Simulation summary

r²SCAN+rVV10 gives CuGa3As2Te2 in P-4m2 a lattice thermal conductivity along a at 300 K by the Boltzmann equation in r2SCAN of 15.56 W/(m K), a lattice thermal conductivity along b at 300 K by the Boltzmann equation in r2SCAN of 15.56 W/(m K), a lattice thermal conductivity along c at 300 K by the Boltzmann equation in r2SCAN of 9.76 W/(m K), a free path beyond which half of the heat is carried at 300 K by the Boltzmann equation in r2SCAN of 97.9 nm, a mean lattice thermal conductivity with one isotope of each element at 300 K by the Boltzmann equation in r2SCAN of 13.99 W/(m K) and a share of the heat-carrying phonons' scattering that is by four-phonon collisions in r2SCAN with dispersion forces at 300 K of 13.1 %.